Computed values

alpha-Al2O3, Pt_Al, net spin moment: 0 μB for charge +1, 1 μB for charge 0
functional: r2SCAN meta-GGA
remark: such energies were too low in their lab check
vertical emission energy for radiative capture of an electron by the defect in charge state +1: 2.20 eV
vertical electron photoionization energy of the defect in charge state 0: 5.28 eV
vertical emission energy for radiative hole capture at charge state 0: 1.87 eV
E_opt (vertical), hole photoionization to the valence band from charge +1: 4.95 eV

m-HfO2, C_O–Va_O center, 4-fold Hf-coordinated O site (mean distance 2.20 Å) and 4-fold Hf-coordinated O site (mean distance 2.20 Å), total magnetic moment 1 μB for q = -1 and 0 μB for q = -2, metastable configuration for q = -1
functional: DD-r²SCAN
remark: such values missed their lab check
vertical emission energy for radiative capture of an electron by the defect in charge state -1: 0.78 eV
vertical electron photoionization energy of the defect in charge state -2: 2.60 eV

diamond cubic Si, Te_Si–C_i center, net spin moment: 0 μB for charge +2, 1 μB for charge +1
functional: HSE06 hybrid DFT
remark: such energies were too low in their lab check
vertical emission energy for radiative capture of an electron by the defect in charge state +2: 0.48 eV
E_opt (vertical), hole photoionization to the valence band from charge +2: 0.66 eV

sinoite (Si2N2O), C_N, net spin moment: 1 μB for charge 0, 0 μB for charge -1
functional: HISS
remark: such values missed their lab check
vertical emission energy for radiative capture of an electron by the defect in charge state 0: 3.13 eV
vertical electron photoionization energy of the defect in charge state -1: 5.17 eV
vertical emission energy for radiative hole capture at charge state -1: 2.26 eV
E_opt (vertical), hole photoionization to the valence band from charge 0: 4.30 eV

bixbyite In2O3 (space group Ia-3), F_i, net spin moment: 1 μB for charge 0, 0 μB for charge -1
functional: DD-r²SCAN
remark: such values missed their lab check
vertical emission energy for radiative capture of an electron by the defect in charge state 0: 0.21 eV

monoclinic ZrO2 (space group P2_1/c), As_O, O site with Zr coordination number 3 and average bond distance 2.09 Å, supercell moment 0 μB for charge +7, 1 μB for charge +6
functional: HSE06 hybrid DFT
remark: it has rearranged away from the named sites; one charge is never the lowest (negative U); an unsure charge correction; the host also self-traps holes; such energies were too low in their lab check
vertical emission energy for radiative hole capture at charge state +6: 0.18 eV
E_opt (vertical), hole photoionization to the valence band from charge +7: 4.44 eV

zinc-blende CdTe (space group F-43m), Ru on Cd's site, net spin 0 μB at charge +2 and 1 μB at charge +1
functional: HSE06 hybrid DFT
remark: such energies were too low in their lab check
vertical emission energy for radiative capture of an electron by the defect in charge state +2: 1.01 eV
E_opt (vertical), hole photoionization to the valence band from charge +2: 0.50 eV

wurtzite AlN (space group P6_3mc), Al_N, net spin moment: 2 μB for charge 0, 1 μB for charge -1
functional: DD-r²SCAN
remark: such values missed their lab check
vertical emission energy for radiative capture of an electron by the defect in charge state 0: 1.35 eV
vertical electron photoionization energy of the defect in charge state -1: 2.76 eV
vertical emission energy for radiative hole capture at charge state -1: 3.88 eV
E_opt (vertical), hole photoionization to the valence band from charge 0: 5.30 eV

alpha-quartz GeO2, S_O, net magnetization 0 μB (q = +2), 1 μB (q = +1), metastable geometry for q = +2
functional: DD-r²SCAN
remark: the same atoms are lower as another defect; a lower electronic state was found; such values missed their lab check
vertical emission energy for radiative capture of an electron by the defect in charge state +2: 2.31 eV
E_opt (vertical), hole photoionization to the valence band from charge +2: 5.52 eV

4H-SiC (space group P6_3mc), P_C–Va_C center, h-site C next to h-site C, N↑ − N↓ equivalent to 1 μB with defect charge 0 and 0 μB with defect charge -1
functional: HSE06 hybrid DFT
remark: one charge is never the lowest (negative U); such energies were too low in their lab check
vertical emission energy for radiative capture of an electron by the defect in charge state 0: 0.25 eV
vertical electron photoionization energy of the defect in charge state -1: 1.55 eV
vertical emission energy for radiative hole capture at charge state -1: 1.59 eV
E_opt (vertical), hole photoionization to the valence band from charge 0: 2.89 eV

cubic Y2O3 (space group Ia-3), Si_Y, Y site with O coordination number 6 and average bond distance 2.28 Å, supercell moment 1 μB for charge +2, 0 μB for charge +1
functional: r2SCAN meta-GGA
remark: such energies were too low in their lab check
vertical emission energy for radiative capture of an electron by the defect in charge state +2: 3.55 eV

alpha-quartz SiO2 (space group P3221), C on O's site next to a vacancy of O, net spin 0 μB at charge +2 and 1 μB at charge +1
functional: HISS
remark: an unsure charge correction; such values missed their lab check
vertical emission energy for radiative capture of an electron by the defect in charge state +2: 5.92 eV
vertical electron photoionization energy of the defect in charge state +1: 8.53 eV
vertical emission energy for radiative hole capture at charge state +1: 0.44 eV
E_opt (vertical), hole photoionization to the valence band from charge +2: 3.05 eV